Simulation summary

AlN(0001) with 0.75 ML NH2 and 0.25 ML NH3 together capping every top Al atom, surface N atom (bonded to 3 H and Al; donating an H bond to F, donating 3 H bonds to N; level with the adsorbate-free surface's top heavy atom) beside reacted XeF2 (split into Xe (with no bond to the surface), F (with no bond to the surface) and F (on Al)), adsorption density 1.00 nm⁻² / r²SCAN+rVV10 (remark: the slab has an unscreened polarization field; other products may be lower) / shortest N-H bond distance: 1.02 Å / longest N–H bond: 1.06 Å / d(N–Al): 1.91 Å / donated H-bond length (H···F): 1.54 Å / shortest H···acceptor distance for H-bonds donated to N: 1.79 Å